Calculated properties

Q: What does r2SCAN give for KLaTe₂ (R3̄m)?
A: The E_f is -1.77 eV atom⁻¹.

Task: estimate the r2SCAN result for Ta3GaGe5 (C2).
Answer: shear modulus 121 GPa and elastic modulus (E) 291 GPa

Q: What does r2SCAN+rVV10 give for Y₂C₃Te (C2/m)?
A: The E_f is -0.67 eV atom⁻¹.

Q: What does r2SCAN give for K₆SrSi₄O₁₂ (C2/m)?
A: The net magnetic moment μ is 0.00 μB/atom.

Q: What does r2SCAN give for scandium niobate (ScNbO₄) (I4̄m2)?
A: The E_f is -3.33 eV atom⁻¹.

Q: What does r2SCAN give for Ni₆GeB₂(111) (Immm) (no spin)?
A: The work function φ is 5.07 eV.

Q: What does r2SCAN give for CaYCo₂Al₄ (P2₁/m)?
A: The E_f is -0.38 eV atom⁻¹.

Q: What does r2SCAN give for Na₃TlLa₃YSe₈ (R3̄m)?
A: The E_f is -1.91 eV atom⁻¹.